First-principles data

When a C atom (in C12H31MoN4; bonded to 3 H and N; C-N 1.46 Å; one of 2 alike) of reacted Mo(NtBu)2(NMe2)2 (turned into C12H31MoN4 (with H from the slab, on O)) on Si(100)-(2×1), with one OH and one H on each dimer, and every OH on the same side of the row (coverage 0.42 per nm²) is calculated with r2SCAN ΔSCF on r2SCAN+rVV10 geometries (remark: its lab check passed, but had no case like this; the surface is metastable, as it has a lower form; other products may be lower), the BE(C 1s) relative to E_vac of the surface prior to adsorption (single-line experimental calibration) is 289.55 eV. We ran HISS on C on O's site in HfZrO4 (space group Pc) (on the O site with 2 Hf + 2 Zr neighbours at a mean 2.19 Å, net spin 0 μB at charge +2 and 1 μB at charge +1, in a metastable form at charge +2) (remark: one charge is never the lowest (negative U); such values missed their lab check) and found that its vertical transition energy for radiative electron capture, initial charge state +2 is 1.71 eV and its vertical electron photoionization energy of the defect in charge state +1 is 4.68 eV. When a suspended 0.62 nm diameter [110]-oriented nanowire of cubic ScAl₂ (space group Fd3̄m) (9 atoms/cell, cell formula Al₆Sc₃) is calculated with r2SCAN (remark: magnetic here, unlike the bulk, perhaps spuriously; functionals differ widely on its moments), the electronic DOS per atom at the Fermi energy (smearing applied, Fermi energy in the bandgap) is 0.126 states/(eV atom). We ran r2SCAN ΔSCF on r2SCAN+rVV10 geometries on a C atom (bonded to 3 H and C; one of 3 alike) of intact adsorbed AlEt3 on clean anatase TiO₂(101) (θ = 0.86 nm⁻²) (remark: its lab check passed, but had no case like this; at best metastable, as a reacted form is lower) and found that its BE(C 1s) relative to E_vac of the surface prior to adsorption (single-line experimental calibration) is 289.49 eV. We ran r2SCAN on a Zn atom (neighbours O at 1.93, 1.94 and 2.01 Å; H at 1.68 Å; nearest metal Zn at 3.03 Å; 1.68 Å from the defect) at an O vacancy holding one H (charge +1; as H on metal; the missing O was bonded to 2 In and 2 Zn; nearest metals Zn at 1.9 Å, Zn at 1.9 Å, In at 2.1 Å, In at 2.5 Å and Zn at 3.7 Å) in amorphous In-Ga-Zn oxide (In:Ga:Zn = 3:1:1) (remark: such values missed their lab check; a learned potential made the glass) and found that its ⁶⁷Zn C_Q is -8.9 MHz and its asymmetry parameter of the nuclear quadrupole interaction is 0.51. We ran transition-state theory on CCSD(T)//PBE0-D3(BJ) on the gas-phase reaction FeCp2 + HF → FeCpF + CpH (remark: not checked against measurements; a large T1 diagnostic; the products need a change of spin; the barrier from the reactants' complex may be much higher) and found that its log10 of the reaction frequency per molecule (s⁻¹) in 100 Pa of co-reactant at 200 °C is -20.8. We ran PBEsol on HSE06 geometries on the nitrogen-titanium pair (N_O–Ti_Hf) in hafnon (HfSiO₄) (charge 0, spin 1/2, about Cs symmetry, nucleus: O with 1 Si at 1.63 Å and 2 Hf at 2.11 to 2.28 Å, 2.86 Å from the atom with the most spin, mean of 2 alike) (remark: the sign means little, as η is near 1) and found that its oxygen-17 quadrupole coupling constant (QCC) is 2.50 MHz. When P21/c ZrO₂ with 12.5% of the cations replaced by Ce (epitaxially strained to the (111) plane of the polar phase at +2% biaxial strain, in its own lowest-energy orientation, single Zr₂₈Ce₄O₆₄ SQS) is calculated with r2SCAN (remark: not checked against measurements), the energy relative to the polar orthorhombic Pca2_1 film is 3.6 meV per formula unit. When Ir migration by the vacancy mechanism in NbN (space group P-6m2) (on N's site, paired with a vacancy of N) is calculated with optB86b-vdW on r2SCAN geometries (remark: not checked against measurements), the solute–vacancy binding energy (positive = attractive) is 1.05 eV. When Nb on Ga's site in wurtzite GaN (space group P63mc) (in its lowest form at each charge) is calculated with HSEsol (remark: not checked against measurements), the E(+/0) - E_VBM is 3.07 eV, the linear pressure coefficient of ε(+1/0) − E_VBM is 5 meV/GPa and the shift per unit pressure of the (+1/0) trap depth measured from the conduction band edge, E_C − E_T is 32 meV/GPa. When the reaction O-H* + SiCl4 + MeNH2 → O-SiCl3* + MeNH2·HCl (first ligand exchange) on α-cristobalite SiO₂(101) at a hydroxyl coverage of 4.9 nm⁻² (one OH per silanol Si) (simulation cell of area 1.63 nm²) is calculated with transition-state theory on rev-vdW-DF2//r2SCAN+rVV10 (remark: r2SCAN+rVV10 missed its lab check on barriers), the log_10 k(100 °C) for barrier crossing by the adsorbed reactant (k in s⁻¹) is 5.8, the log_10 k(200 °C) for barrier crossing by the adsorbed reactant (k in s⁻¹) is 6.9, the log_10 k(300 °C) for barrier crossing by the adsorbed reactant (k in s⁻¹) is 7.7 and the log_10 k(400 °C) for barrier crossing by the adsorbed reactant (k in s⁻¹) is 8.2. When the reaction Ni(NO)* → Ni* + NO* on Ni/Si-terminated NiSi(010) (axes b < a < c) is calculated with harmonic transition-state theory on rev-vdW-DF2 (remark: this method missed its lab check on barriers), the lg(k_fwd/s⁻¹) at 200 °C is 7.7, the lg(k_fwd/s⁻¹) at 300 °C is 8.6, the lg(k_fwd/s⁻¹) at 400 °C is 9.2 and the common logarithm of the rate constant of the back reaction in s⁻¹ per site, at 300 °C and unit coverages is 4.4. We ran HSE06 on fluorine interstitial (F_i) in amorphous Ga-Zn oxide with Ga:Zn = 1:2 (mean over 3 sites with 1 Ga + 2 Zn around the defect's anion) (remark: a learned potential made the glass; not checked against measurements; a lower hop is often missed; one hop doesn't show how mobile it is) and found that its minimum hopping barrier E_b of F in charge state -1 is 0.99 eV. When gaseous CuCl(NCMe) (name: (acetonitrile)chlorocopper) is calculated with CCSD(T)//ωB97X-D3(BJ) (remark: not checked against measurements; the ion may have a lower form), the AEA with rearrangement upon electron attachment is 0.46 eV. When a surface Ge atom (bonded to 3 Ge, and to Zr of the adsorbate; 0.3 Å below the adsorbate-free surface's top heavy atom) beside the adsorbed product of the step Zr(NMe2)4 → Zr(NMe2)3* + NMe2* on bare Ge(100), with buckled dimers (p(2×2)) (coverage 0.78 per nm²) is calculated with r2SCAN on r2SCAN+rVV10 geometries (remark: the product may have lower forms), the ground-state partial charge on Ge from Bader analysis is -0.33 e and the Bader charge on core-ionised Ge, counting the hole's positive charge is -0.60 e. When an S atom (bonded to 2 H, and to 2 W of the surface) of intact adsorbed H2S on bare W(110) (coverage 0.88 per nm²) is calculated with RPBE ΔSCF on r2SCAN+rVV10 geometries (remark: its lab check passed, but had no case like this; at best metastable, as a reacted form is lower), the binding energy of the S 2p3/2 photoemission line (zero at the Fermi level, calibrated using one measured line) is 164.25 eV. We ran r2SCAN+rVV10 on the ligand transfer F* + B(CH3)3 → CH3* + BF(CH3)2, which hands CH3 to a top Ga atom (originally bonded to 5 F) on GaF₃(011̄2), fivefold site (cell area 2.01 nm²) and found that its interatomic C-Ga distance in the activated complex (bond made by the reaction) is 2.08 Å, its interatomic B-F distance in the activated complex (bond made by the reaction) is 1.68 Å, its boron-carbon distance in the transition-state geometry, for the bond that breaks is 1.84 Å and its lower-bound estimate of the imaginary harmonic frequency at the transition state is 306 cm^-1. We ran r2SCAN+rVV10 with HSE06 band edges on a fluorine interstitial defect in monoclinic BiSbTe₃ (space group P2/m) (chemically ordered alloy) (remark: an unsure finite-size correction; a lower state may be missing; spin-orbit coupling matters here, and is left out; a charge may not be stable; this method missed its lab check) and found that its E(+/-) - E_VBM is 0.01 eV and its E_CBM - E(+/-) is 0.59 eV. We ran r2SCAN+rVV10 on the band of the antisymmetric C-H stretch of CH3 bonded to Si (5 modes per cell) at the reacting site after the step SiMe3Cl → SiMe3* + Cl* on pristine (0001) facet of alpha-Al₂O₃ (simulation cell of 1.4 nm²) (remark: other bonds also changed, which the equation doesn't show; the product may have lower forms) and found that its avg. bond length (stretching bonds) is 1.093 Å and its Cartesian harmonic force constant k coupling the two atoms along their bond is 30.5 eV/Å². We ran r2SCAN on an In atom (bonded to 5 O; 3.90 Å from the defect) at an O vacancy (charge +2; the missing O was bonded to 1 In and 3 Ga; nearest metals Ga at 1.8 Å, Ga at 2.3 Å, In at 2.8 Å, Ga at 3.2 Å and Ga at 3.5 Å) in a-In-Ga-O (cation ratio In:Ga = 1:2) (remark: such values missed their lab check, which had only other elements; a learned potential made the glass; the sign means little, as η is near 1) and found that its ¹¹⁵In NMR quadrupolar coupling parameter C_Q is -173 MHz and its asymmetry parameter of the nuclear quadrupole interaction is 0.94. When tetragonal (P42/nmc) ZrO2 with Y on 12.5% of the cation sites and compensating vacancies on 3.12% of the O sites (clamped to the polar phase's (111) plane at 0% biaxial strain, in its own lowest orientation, one quasi-random Zr28Y4O62 cell) is calculated with LDA (remark: the same calculation in r2SCAN+rVV10 missed its lab check; a more distorted form of the stress-free polar phase is lower), the energy relative to the polar orthorhombic Pca2_1 film is -64.2 meV per formula unit. We ran ωB97M-V/SMD//B3LYP-D4 on the aqueous oxidation of the Si-H bond of SiH(NH2)2-H (a cluster model of hydrogen-rich nitride or polysilazane) by peracetic acid (microsolvated by 3 additional H2O, c(etchant) = 1 mol/L, oxidation in multiple steps) (remark: this method missed its lab check; probably overstates the barrier, as another protonated group would leave first) and found that its largest free energy barrier at 25 °C measured from the reactants or any preceding minimum is 59.2 kJ mol⁻¹, its decadic logarithm of the Eyring–Polanyi rate per bond in s⁻¹ at 25 °C with etchant at 1 mol dm⁻³ is 2.4 and its log10 of the bimolecular Eyring rate constant per bond (L mol⁻¹ s⁻¹, 25 °C, dilute limit) is 6.2. We ran LAK on r2SCAN geometries on an O atom (bonded to 3 Ga; 2.96 Å from the defect) at interstitial H (charge -1; as a hydroxyl; nearest metals Ga at 2.3 Å, Ga at 2.5 Å, Ga at 2.7 Å, Ga at 2.8 Å and Ga at 3.0 Å) in amorphous Ga2O3 (remark: such values missed their lab check; a learned potential made the glass; metals trap two of the electrons; includes a lasting rearrangement of the glass) and found that its ¹⁷O quadrupolar coupling constant C_Q is 5.06 MHz. We ran r2SCAN with a full core hole on an O atom (neighbours Ga at 1.89 Å (which has 5 O), In at 2.12 Å (5 O), In at 2.34 Å (6 O), In at 2.42 Å (4 O); 2.52 Å from the defect) at an O vacancy (charge 0; the missing O was bonded to 2 In, 1 Ga and 1 Zn; nearest metals In at 1.9 Å, Ga at 2.2 Å, Zn at 2.4 Å, In at 2.8 Å and Ga at 3.5 Å) in amorphous oxide with a metal composition of In:Ga:Zn = 2:3:1 (spectral broadening 1 eV, measured ZnO peak used as the energy calibration standard) (remark: such values missed their lab check; a learned potential made the glass) and found that its rising-edge energy at 0.25 Mb in the O K-edge absorption spectrum is 531.52 eV, its centroid energy of the O K-edge absorption spectrum between 528 and 548 eV is 538.35 eV, its position of the 1st of 4 absorption peaks at the O K edge is 533.0 eV, its absorption peak position E_peak at the O K edge (peak 2 of 4) is 538.1 eV, its photon energy at the 3rd of 4 O K-edge absorption maxima is 540.5 eV and its photon energy of the 4th of 4 absorption maxima at the oxygen K edge is 546.7 eV.